DFT results

Within HSE06@PBE, Sn$_{7}$ZnO$_{8}$ in Pmm2 is found to have a calculated direct gap E$_{g}$,dir of 1.910 eV. CsLiMoO$_{4}$ in F$\bar{4}$3m was studied in RPBE, where its heat of formation equals -2.20 eV atom⁻¹.